| compound | symmetry | theory | remark | energy of mixing ΔE_mix (reference states: Ba2S3 and Sr2S3, both in space group I41md) [meV/atom] |
|---|---|---|---|---|
| Ba3SrS6 | Imm2 | PBEsol+D3(BJ) | doubtful: the cell and its end members may not have kept one structure | 2.630 |